According to r2SCAN on HSE06 geometries, a Pd dopant on a Si site in zinc blende Si₀.₅Ge₀.₅ (space group F-43m, #216) (an ordered alloy, charge -1, spin 1/2, about C1 symmetry, nucleus: Ge with 4 Si at 2.40 to 2.41 Å, 6.13 Å from the atom with the most spin) (remark: not the lowest state that a search found; the ground state is unsure; sensitive to the k-mesh) has an atomic spin population (Voronoi partitioning) of 0.029 electrons.
At the DFT (PBEsol) level, a lone B ad-atom directly on GaN(10-10), with no layer in between (remark: the same calculation in r2SCAN+rVV10 missed its lab check on barriers; the adatom is metastable, as it's lower once it enters or rearranges the surface; it may sink or react before it hops) shows a hopping diffusion barrier E_hop along the lowest-barrier direction of 1.101 eV and a ΔE_hop, second easiest direction of 3.336 eV.
At the HISS level, a Pt dopant on a Zr site in monoclinic zirconia (space group P2₁/c, #14) (spin-polarized, total moment 1 μB at charge state -1 and 0 μB at charge state -2, not the lowest-energy structure but a metastable one at charge state -2) (remark: one charge is never the lowest (negative U); such values missed their lab check) shows a lattice relaxation energy in charge state -1, starting from the relaxed structure of charge state -2 of 1.31 eV, a Huang–Rhys S of the final charge state -1 after a vertical transition at the geometry of charge state -2 of 31, an effective vibrational energy ħΩ of the charge -1 state along the -1/-2 configuration coordinate of 38 meV, a lattice relaxation energy in charge state -2, starting from the relaxed structure of charge state -1 of 1.29 eV, a Huang–Rhys S of the final charge state -2 after a vertical transition at the geometry of charge state -1 of 35 and an effective vibrational energy ħΩ of the charge -2 state along the -1/-2 configuration coordinate of 32 meV.
At the r2SCAN-D4//ωB97X-D3(BJ) level, the gas-phase dissociative electron attachment e⁻ + YCl2(OtBu) → YCl(OtBu) + Cl⁻ (remark: not checked against measurements) shows a thermodynamic energy threshold E_thr at 0 K of 1.71 eV.
According to HSE06 on r2SCAN geometries, an In atom (bonded to 6 O; 3.93 Å from the defect) at an O vacancy (charge 0; the missing O was bonded to 2 In and 1 Zn; nearest metals In at 2.0 Å, Zn at 2.3 Å, In at 2.6 Å, Zn at 2.6 Å and In at 3.0 Å) in amorphous 2:1:3 indium-gallium-zinc oxide (remark: such values missed their lab check, which had only other elements; a learned potential made the glass; it may ionize in a larger cell) has a C_Q(¹¹⁵In) of 228 MHz.
At the binary-encounter-Bethe (BEB) theory on G0W0 levels//ωB97X-D3(BJ) level, gaseous GaH(NEtMe) (name: (ethylmethylamido)hydridogallium) (remark: not checked against measurements) shows an electron-impact TICS at 50 eV of 14.6 Å², an electron-impact TICS at 70 eV of 15.4 Å², an electron-impact TICS at 100 eV of 14.9 Å², an electron-impact TICS at 200 eV of 11.9 Å², an electron-impact TICS at 500 eV of 7.19 Å² and an electron-impact TICS at 1000 eV of 4.45 Å².
According to harmonic transition-state theory on rev-vdW-DF2, the dissociation step *Hf(NH₂)Br → *HfBr + *NH₂ on the (100) facet of HfN terminated by both Hf and N (remark: this method missed its lab check on barriers) has a log10 of the rate constant of the forward reaction in s⁻¹ at 200 °C of -3.8, a log10 of the rate constant of the forward reaction in s⁻¹ at 300 °C of -0.9, a log10 of the rate constant of the forward reaction in s⁻¹ at 400 °C of 1.1 and a log₁₀(k_−1/s⁻¹), reverse step, per site with θ = 1 for each reacting adsorbate, T = 300 °C of 12.0.
According to binary-encounter-Bethe (BEB) theory on G0W0 levels//ωB97X-D3(BJ), gaseous Zn(OH) (name: hydroxozinc) (remark: not checked against measurements) has an electron-impact TICS at 70 eV of 5.39 Å², an electron-impact TICS at 100 eV of 5.48 Å², an electron-impact TICS at 200 eV of 4.89 Å², an electron-impact TICS at 500 eV of 3.33 Å² and an electron-impact TICS at 1000 eV of 2.18 Å².
At the r2SCAN+rVV10 level, the etch step CCl4(g) → CCl3 (on 3 Ni) + Cl (on 3 Ni), where the CCl3 is held only through its Cl, with no bond from its C to the surface (CCl4 breaking its C-Cl bond) on pristine Ni(111) surface (in-plane supercell area: 0.83 nm2) (remark: not checked against measurements; a far lower form of the product probably exists) shows an energy change from the separated reactants to the product of -2.61 eV.
At the ωB97X-D3(BJ) level, an intermediate in the gas-phase ligand-exchange reaction Ta(CH₃)₃Cl₂ + Zn(C₂H₅)₂ → Ta(C₂H₅)(CH₃)₂Cl₂ + Zn(C₂H₅)(CH₃) (singlet, containing both reactant and product bonds, off the reaction pathway) shows a tantalum–carbon distance for the bond that the reaction cleaves of 2.32 angstrom, a Ta-C MBO (bond broken on reaction) of 0.76, a zinc–carbon distance for the bond that the reaction cleaves of 2.42 angstrom, a Zn-C MBO (bond broken on reaction) of 0.19, a d(Ta–C) for the bond formed by the reaction of 2.21 angstrom and a Mayer bond order (MBO) of the Ta–C bond created during the reaction of 0.90.
According to DFT (PBEsol), P diffusion along the (21-31) twin boundary in hcp Ru (remark: the same calculation in r2SCAN missed its lab check; may depend on the cell's width) has a change in diffusion activation energy from bulk to boundary (direction of lowest activation energy) of -2.38 eV and an activation enthalpy of s·δ·Dgb relative to volume diffusion, lowest-energy direction of -4.39 eV.
At the DD-PBE0 on HSE06 geometries level, a F dopant on an O site adjacent to a Sr dopant on a Hf site in monoclinic hafnium oxide (space group P2₁/c, #14) (charge 0, spin 1/2, on the O site with 3 Hf at a mean 2.08 Å, about C1 symmetry, nucleus: O with 2 Hf at 2.03 to 2.10 Å, 1 O at 2.09 Å and 1 Sr at 2.37 Å, with the most spin) (remark: this charge is never the stable one) shows an isotropic ¹⁷O hyperfine constant A_iso of -51.6 MHz, a ¹⁷O dipolar hyperfine coupling T (A∥ = a_iso + 2T) of -90.2 MHz, an oxygen-17 quadrupole coupling constant (QCC) of -9.06 MHz and an atomic spin population (Voronoi partitioning) of 0.554 electrons.